crystal	case	functional	remark	result
amorphous Ga2O3	Ga atom (with a share of the trapped electrons; neighbours O at 1.88, 1.97 and 1.99 Å; nearest metal Ga at 2.67 Å; 1.55 Å from the defect) at an O vacancy (charge 0; the missing O was bonded to 3 Ga; nearest metals Ga at 1.5 Å, Ga at 1.6 Å, Ga at 2.2 Å, Ga at 3.4 Å and Ga at 3.5 Å)	r²SCAN ΔSCF	not checked against measurements; a learned potential made the glass	ΔBE(Ga 2p) relative to the Ga mean in the defect-free film -0.64 eV
bare AlN(10-10)	surface Al atom (bonded to 4 N, and to Al of the adsorbate; 1.1 Å below the adsorbate-free surface's top heavy atom) beside intact adsorbed AlCl3, coverage 1.08 per nm²	HSE06 ΔSCF on r²SCAN+rVV10 geometries	its lab check passed, but had no case like this; at best metastable, as a reacted form is lower	Al 2p3/2 BE shift from the substrate signal 0.08 eV
α-cristobalite SiO2(101) surface with 4.9 single silanol groups per nm²	O atom (in C7H12HfNO2; bonded to O and Hf) of the adsorbed product of the step O-Hf(C5H5)(NMe2)2* + H2O2 → O-Hf(C5H5)(NMe2)(OOH)* + HNMe2 (earlier: HfCp(NMe2)3 binds at O-H and loses NMe2 as HNMe2), adsorption density 0.61 nm⁻²	PBEsol ΔSCF on r²SCAN+rVV10 geometries	not checked against measurements; the product may have lower forms; less sure, as electrons probably drifted into a level that the hole pulls down	shift in oxygen 1s binding energy from that of oxygen bonded to hydrogen and oxygen in H2O2 vapor -3.11 eV
the reaction cyclo[CH(SiI3)CHCHCHCH]* → cyclo[CH(SiI2)CHCHCHCH]* + I* on Si-terminated TaSi2(10-12)	-	rev-vdW-DF2	-	length of the breaking I-Si bond in the transition state 4.63 Å; magnitude of the TS imaginary frequency with the slab atoms held fixed 24 cm-1; net Bader charge of the adsorbate at the transition state -2.04 e; zero-point energy correction to the forward activation energy -0.03 eV
S in place of an interfacial Sc atom in the Al3Sc(111)/Ru(0001) coincidence cell	areal solute density 1/0.87 nm⁻², commensurate 3:13 surface cells, θ = 16.1°, ε(Ru) = 2.7%, 2.7%	PBEsol	the same calculation in r2SCAN missed its lab check; an idealized interface, with no sites tried inside the Ru; the conductor would break within itself first	Δ(2γ_int) per solute atom in the Rice-Wang model, solute on the Ru fracture surface (negative = embrittling) -1.40 eV
I atom adsorbed on the Cu(111) surface	-	optB88-vdW//rev-vdW-DF2	the same calculation in rev-vdW-DF2 missed its lab check on binding energies	Gibbs adsorption energy within the harmonic approximation at 200 °C and 10 Pa -1.84 eV; Gibbs adsorption energy within the harmonic approximation at 300 °C and 10 Pa -1.64 eV; Gibbs adsorption energy within the harmonic approximation at 400 °C and 10 Pa -1.43 eV
amorphous In-Ga-Zn oxide (In:Ga:Zn = 2:1:2)	In atom (bonded to 4 O; to 5 O without the defect; 3.00 Å from the defect) at an O vacancy (charge +2; the missing O was bonded to 1 In, 1 Ga and 1 Zn; nearest metals Zn at 2.3 Å, Ga at 2.7 Å, In at 3.0 Å, In at 3.1 Å and Ga at 3.4 Å)	r²SCAN	such values missed their lab check, which had only other elements; a learned potential made the glass	¹¹⁵In C_Q -315 MHz; quadrupole asymmetry parameter η 0.27
electron-attachment-induced ligand dissociation of gaseous GaBr3(thf) into GaBr3⁻ and THF	thf: tetrahydrofuran	B2GP-PLYP-D3(BJ)//ωB97X-D3(BJ)	not checked against measurements	thermochemical threshold Eth(0 K) -0.75 eV
polar orthorhombic (Pca21) ZrO2 with Y on 12.5% of the cation sites, Ge on 6.25% of the cation sites and compensating vacancies on 3.12% of the O sites	stress-free, one quasi-random Zr26Y4Ge2O62 cell	PBEsol	not checked against measurements	lattice parameter a 5.243 Å; lattice parameter b 5.092 Å; unit-cell dimension along the c axis 5.114 Å
clean CoSi2(111) surface with Si-Co-Si trilayer termination	reaction MoO2Cl2 → MoOCl2* + O*, A = 1.10 nm², P = 10 Pa	transition-state theory on rev-vdW-DF2//r²SCAN+rVV10	this method missed its lab check on sticking probabilities; a higher saddle may lie on the way; other bonds change too; the adsorbed molecule has a nearly broken bond; with estimated vibrations	log10 of the surface reaction rate constant relative to the adsorbed state, k in s⁻¹, T = 250 °C 5.0
bcc Mo Σ3 (111)[1-10] symmetric tilt grain boundary containing C solute	1 solute atom per 0.69 nm²	r²SCAN	only its sign was checked against measurements	Rice-Wang strengthening energy per solute atom (positive = strengthening, negative = embrittling), solute in its most stable site on either fracture surface 0.94 eV; change in ideal work of separation per area, solute in its most stable free-surface site on either side 0.22 J/m²
near-interface oxygen vacancy in a-ZrO2/a-Al2O3	0.1 Å into the amorphous Al2O3 from interface 1, total charge +1, reaction: H in the O vacancy → the vacancy + H on a nearby anion	HSE06	one path at one site in one model; not checked against measurements	activation barrier in the forward direction 2.10 eV; activation energy of the reverse reaction 0.12 eV; reaction energy 1.98 eV
atomic H adsorbed on bare hexagonal La2O3(0001)	coverage 0.83 per nm²	ωB97M-V//r²SCAN+rVV10	not checked against measurements	electronic adsorption energy ΔE_ads, exothermic negative -0.53 eV; ΔE_ads relative to ½ H2(g) 1.82 eV
wurtzite-structure AlN with 16.7% of its cation sites occupied by Cr	fully relaxed, single Al40Cr8N48 SQS	r²SCAN+rVV10	-	volume per cation site 21.10 Å^3; lattice parameter ratio c/a 1.573; average internal parameter u 0.3864; net spin moment per supercell from a spin-parallel start 24 μB
InF3(01-12)	ligand transfer F* + Hacac → acac* + HF, which hands acac to a top In atom (originally bonded to 6 F), surface unit cell of 1.17 nm²	transition-state theory on rev-vdW-DF2//r²SCAN+rVV10	r2SCAN+rVV10 missed its lab check on barriers; the barrier may be largely the molecule's release from another site; the products lie above the transition state	log10 of the unimolecular rate constant in s⁻¹ at 150 °C, adsorbed state to transition state 6.1; log10 of the unimolecular rate constant in s⁻¹ at 250 °C, adsorbed state to transition state 7.5; log10 of the unimolecular rate constant in s⁻¹ at 350 °C, adsorbed state to transition state 8.5
Sc(cyclo[CCHCHCHCH])Cp2 adsorbed on Sc/Si-terminated ScSi(010) (axes c < a < b)	-	r²SCAN+rVV10//rev-vdW-DF2	the same calculation in rev-vdW-DF2 missed its lab check	formation energy, ΔE_form, using solid Sc, CH4 gas and H2 gas as references 14.27 eV